Calculated properties

Q: What does HSE06 give for CaLa2Fe3O9 (Pnma)?
A: The calculated smallest direct gap is 0.87 eV.

Task: estimate the r²SCAN+U+rVV10 result for Co(O2)F2 (P2/c).
Answer: hole effective mass along the c axis 15 m_0

Q: What does r²SCAN+rVV10 give for IrBr2Cl (C2/m)?
A: The calculated minimum direct band gap with spin-orbit coupling is 1.86 eV.

Q: What does r2SCAN give for SrZnOTe (P212121)?
A: The abs(C_Q) for Zn is 19.6 MHz, the position of the highest-frequency peak in the zinc NQR spectrum is 5.73 MHz, the oxygen electric field gradient (V_zz) is 7.13 ×10²¹ V/m², the asymmetry parameter of the electric field gradient at O is 0.46, the abs(C_Q) for O is 4.42 MHz and the position of the highest-frequency peak in the oxygen NQR spectrum is 1.28 MHz.

Task: estimate the HSE06 result for SnAsN (P21/c).
Answer: calculated electronic band gap 0.00 eV

Q: What does r²SCAN+rVV10 give for C4H7BrINS2 (Cc)?
A: The effective electron mass at 18° to the c direction is 5.5 m_0, the electron effective mass along the b axis is 8.2 m_0 and the effective mass of electrons at an angle of 18° to the normal of the (100) plane is 15 m_0.

Q: What does r2SCAN give for delafossite CuTaN2?
A: The abs(C_Q) for Ta is 1083 MHz, the position of the highest-frequency peak in the tantalum NQR spectrum is 232 MHz, the nitrogen electric field gradient (V_zz) is 1.22 ×10²¹ V/m², the asymmetry parameter of the electric field gradient at N is 0.00, the abs(C_Q) for N is 0.601 MHz and the position of the highest-frequency peak in the nitrogen NQR spectrum is 0.450 MHz.

Task: estimate the r2SCAN result for Eu2MgSi2O7 (P-421m).
Answer: europium electric field gradient (V_zz) -12.2 ×10²¹ V/m², asymmetry parameter of the electric field gradient at Eu 0.05, abs(C_Q) for Eu 266 MHz, position of the highest-frequency peak in the europium NQR spectrum 79.7 MHz, magnesium electric field gradient (V_zz) 1.34 ×10²¹ V/m² and asymmetry parameter of the electric field gradient at Mg 0.00

Q: What does r²SCAN + spin-orbit coupling give for CsRb2Cl3 (Immm)?
A: The energy separation of the spin-split valence bands is 0.00 meV, the spin-splitting coefficient α_VB is 0.00 eV Å, the conduction-electron spin splitting is 0.00 meV and the conduction band spin splitting parameter α_c is 0.00 eV Å.

Q: What does r2SCAN give for Mo3Se3I (R-3)?
A: The ΔH_f is -0.59 eV atom⁻¹.

Q: What does r2SCAN give for Ba3In3Ga2 (P63/mmc)?
A: The B_0 is 35 GPa.

Task: estimate the r2SCAN result for La2RhPt6B (R-3m).
Answer: lanthanum electric field gradient (V_zz) 5.16 ×10²¹ V/m², asymmetry parameter of the electric field gradient at La 0.00, abs(C_Q) for La 25.7 MHz, position of the highest-frequency peak in the lanthanum NQR spectrum 5.51 MHz, rhodium electric field gradient (V_zz) -8.50 ×10²¹ V/m² and asymmetry parameter of the electric field gradient at Rh 0.00

Task: estimate the r2SCAN result for YCo4Al (P-6m2).
Answer: spectral width of the hyperbolic regime 0.00 eV and average interband ε₂ between 800 and 2500 nm 51

Q: What does r²SCAN+rVV10 give for CsMgScSe3 (P21/m)?
A: The energy offset between the first and second valence bands is 0.15 eV.

Q: What does r²SCAN+rVV10 shifted to the HSE06 gap give for C6H6MnO6S (Pnma)?
A: The long-wavelength index of refraction is 1.78, the optical dielectric constant is 3.16, the refractive index n (λ = 589 nm) is 1.85, the Δn(λ → ∞) is 0.381, the optical anisotropy Δn (589 nm) is 0.469 and the Abbe value is 11.

Q: What does r²SCAN+U give for Mo2O3F (Cmcm)?
A: The fluorine electric field gradient (V_zz) is -9.84 ×10²¹ V/m² and the asymmetry parameter of the electric field gradient at F is 0.17.

Q: What does r2SCAN give for BeAl2Se4 (I-4)?
A: The conduction-band effective mass is 0.40 m_0.

Task: estimate the r²SCAN shifted to the HSE06 gap result for Hg3(AsO4)Br (P213).
Answer: absorption threshold for vertical transitions at α = 10 μm⁻¹ 3.18 eV, direct-transition absorption coefficient α(589 nm) 0.00 per μm and ideal solar cell efficiency for a 0.5 μm thick absorber with direct absorption only 3.4 %

Q: What does r2SCAN give for YScF6 (Fm-3m)?
A: The stiffness matrix element C11 is 230 GPa, the stiffness matrix element C12 is 15.4 GPa and the stiffness matrix element C44 is 13.3 GPa.

Q: What does r2SCAN give for Cu2Al2TeSe3 (C2)?
A: The B_0 is 67 GPa.

Task: estimate the r2SCAN result for CaFeRuSi2 (I-4m2).
Answer: ruthenium electric field gradient (V_zz) 0.52 ×10²¹ V/m², asymmetry parameter of the electric field gradient at Ru 0.00, abs(C_Q) for Ru 5.80 MHz, position of the highest-frequency peak in the ruthenium NQR spectrum 1.74 MHz, silicon electric field gradient (V_zz) 1.55 ×10²¹ V/m² and asymmetry parameter of the electric field gradient at Si 0.62

Task: estimate the r2SCAN result for SrIn8 (I4/mmm).
Answer: stiffness matrix element C11 57.8 GPa, stiffness matrix element C12 23.9 GPa, stiffness matrix element C13 35.9 GPa, stiffness matrix element C33 39.4 GPa, stiffness matrix element C44 12.0 GPa and stiffness matrix element C66 1.4 GPa

Task: estimate the r2SCAN result for NiPt3 (Pmm2).
Answer: interband contribution to ε_2 at 0.5 eV 145, interband contribution to ε_2 at 0.75 eV 85, interband contribution to ε_2 at 1 eV 49, interband contribution to ε_2 at 1.25 eV 36, interband contribution to ε_2 at 1.5 eV 32 and interband contribution to ε_2 at 2 eV 20

Task: estimate the r2SCAN result for Ag2ZnF4 (Pbam).
Answer: silver electric field gradient (V_zz) -5.74 ×10²¹ V/m², asymmetry parameter of the electric field gradient at Ag 0.01, zinc electric field gradient (V_zz) -3.20 ×10²¹ V/m², asymmetry parameter of the electric field gradient at Zn 0.96, abs(C_Q) for Zn 9.43 MHz and position of the highest-frequency peak in the zinc NQR spectrum 2.51 MHz

Q: What does r2SCAN give for LiSr2BiS4 (Imma)?
A: The m_h* (∥ a) is 0.64 m_0, the hole effective mass along the c axis is 2.1 m_0 and the hole effective mass along b is 3.1 m_0.

Task: estimate the r2SCAN result for Y2RhSn (P21/m).
Answer: interband contribution to ε_2 at 0.5 eV 48, interband contribution to ε_2 at 0.75 eV 45, interband contribution to ε_2 at 1 eV 39, interband contribution to ε_2 at 1.25 eV 32, interband contribution to ε_2 at 1.5 eV 24 and interband contribution to ε_2 at 2 eV 16

Task: estimate the r²SCAN+rVV10 result for C10H18O6Zn (P21/c).
Answer: energy offset between the first and second valence bands 0.00 eV

Task: estimate the r2SCAN result for Ca3MgAu3 (Cmcm).
Answer: number of electrons in occupied 5d states per Au atom 9.8 and normalized first moment of the occupied Au 5d projected density of states about E_F -4.87 eV

Q: What does r²SCAN+rVV10 give for CsHgBr3 (C2/c)?
A: The number of electrons in occupied 5p states per Cs atom is 6.0, the cesium 5p band centre (filled states only, valence band top at zero) is -6.93 eV, the number of electrons in occupied 5d states per Hg atom is 9.9, the mercury 5d band centre (filled states only, valence band top at zero) is -5.84 eV, the number of electrons in occupied 4p states per Br atom is 5.6 and the bromine 4p band centre (filled states only, valence band top at zero) is -1.45 eV.

Task: estimate the r2SCAN result for Mg5Ag2Ga12 (C2/m).
Answer: ρ × λ (worst axis) 19.1 ×10⁻¹⁶ Ω m²

Task: estimate the r2SCAN result for Ti2Fe2Pt2GaAl (P-4m2).
Answer: net magnetic moment μ 0.00 Bohr magnetons per atom

Task: estimate the r2SCAN result for Ta2Nb5Pd2 (P-1).
Answer: calculated electronic band gap 0.00 eV